Calculated properties

HSE06 hybrid DFT run on a Si dangling bond (backed by three Si) near the interface of HfO2 on Si(001), 0.7 Å into the Si from interface 2, the lower (001) face of Si against HfO2, total charge 0, reaction: Si-H + HF → Si-F + H2 (remark: one path at one site in one model; not checked against measurements) finished: energy of the initial state relative to the neutral passivated site alone and HF in the gas = -0.40 eV, energy of the transition state relative to the neutral passivated site alone and HF in the gas = 1.18 eV, energy of the final state relative to the neutral passivated site alone and HF in the gas = -1.07 eV, reaction energy from separated reactants to separated products = -1.19 eV
r2SCAN+rVV10 run on near-interface Ge dangling bond with two Si and one Ge back-bonds at SiO2 on strain-relaxed Si0.5Ge0.5(001), 0.5 Å into the Si0.5Ge0.5 from interface 2, total charge 0, reaction: Ge-H + HF → Ge-F + H2 (remark: one path at one site in one model; not checked against measurements) finished: energy of the initial state relative to the neutral passivated site alone and HF in the gas = -0.18 eV, energy of the transition state relative to the neutral passivated site alone and HF in the gas = 1.27 eV, reaction energy from separated reactants to separated products = -0.36 eV
HISS run on Si dangling bond backed by two Si and one Ge near the interface of the HfO2/SiO2 stack on Si0.75Ge0.25(001) strained to Si, 0.4 Å into the Si0.75Ge0.25 from interface 1, the upper (001) face of Si0.75Ge0.25 against SiO2, total charge 0, reaction: Si-H + HF → Si-F + H2 (remark: one path at one site in one model; the molecule starts bonded to another atom; not checked against measurements) finished: energy of the initial state relative to the neutral passivated site alone and HF in the gas = -0.90 eV
HISS run on near-interface Ge dangling bond (back bonds: 2 Ge, 1 O) in Al2O3 on Ge(001), 0.3 Å into the Ge from interface 2, the lower (001) face of Ge against Al2O3, total charge 0, reaction: Ge-H + HF → Ge-F + H2 (remark: one path at one site in one model; the reactants have a lower arrangement; not checked against measurements) finished: energy of the initial state relative to the neutral passivated site alone and HF in the gas = 0.26 eV